adsorbate-free monoclinic HfO2(001) surface after reconstruction, recoil ejection of O from the surface, outward normal impulse on the oxygen atom, bound to the surface via 3 hafnium neighbors and recessed 1.59 Å from the highest atom, 1.06 nm² simulation cell at 0 K
functional: r²SCAN molecular dynamics
remark: not checked against measurements
outward kinetic energy of the emitted oxygen atom far from the surface, estimated for a recoil of 12.32 eV: 0.27 eV
outward kinetic energy of the emitted oxygen atom far from the surface, estimated for a recoil of 14.1 eV: 2.60 eV

O/Ru(10-10) at a coverage of 8.7 atoms/nm², recoil ejection of O from the surface, outermost O atom with 3 O-Ru bonds to the surface, recoil along the outward surface normal, 0.92 nm² cell, 0 K
functional: r²SCAN molecular dynamics
remark: not checked against measurements
outward kinetic energy of the emitted oxygen atom far from the surface, estimated for a recoil of 6.022 eV: 0.15 eV
outward kinetic energy of the emitted oxygen atom far from the surface, estimated for a recoil of 7.832 eV: 2.15 eV